First-principles data

We ran r2SCAN meta-GGA on diffusion of Be-site Ga via Be vacancies in BeO (P6_3mc, No. 186) (wurtzite, q=-1) and found that its barrier to migration along the (0 0 1) plane is 1.81 eV, its highest transition state energy for dopant hopping is 0.69 eV and its migration barrier ΔE_m in all three dimensions (upper limit) is 1.93 eV. When S diffusing interstitially in GaAs (F-43m, No. 216) (zinc-blende, q=0) is calculated with r2SCAN meta-GGA, the migration barrier for 3D diffusion is 0.79 eV. We ran r2SCAN meta-GGA on N migration by the interstitial mechanism in CaF2 (fluorite-type, charge -1, unpaired electrons: 2) (remark: this method missed its lab check) and found that its activation energy for 3D migration is 0.60 eV. We ran HSE06 on a learned potential's paths on Te migration by the interstitial mechanism in Cd3ZnTe4 (P-43m) (path: the easiest) and found that its E_mig is 0.30 eV.